{"formula": "gallium phosphide", "case": "complex formed by a Cd substitutional on Ga and an O substitutional on P, charge -1, spin 1/2, about C3v symmetry, nucleus: P with 4 Ga at 2.36 to 2.40 Å, 2.4 Å from the atom with the most spin, mean of 6 alike", "xc": "r2SCAN on HSE06 geometries", "remark": "this charge is never the stable one; probably depends on the cell's size; the isotropic part lacks core polarization", "isotropic component of the phosphorus-31 hyperfine tensor [MHz]": 56.1, "dipolar ³¹P hyperfine coupling T (A∥ = A_iso + 2T) [MHz]": 4.55}
{"formula": "indium phosphide", "case": "complex formed by a P-on-In antisite defect and a P-on-In antisite defect, charge -1, spin 1/2, about C1 symmetry, nucleus: P with 3 In at 2.54 to 2.56 Å and 1 P at 2.70 Å, 2.7 Å from the atom with the most spin", "xc": "r2SCAN on HSE06 geometries", "remark": "this charge is never the stable one; the isotropic part lacks core polarization", "isotropic component of the phosphorus-31 hyperfine tensor [MHz]": 1095, "dipolar ³¹P hyperfine coupling T (A∥ = A_iso + 2T) [MHz]": 35.7}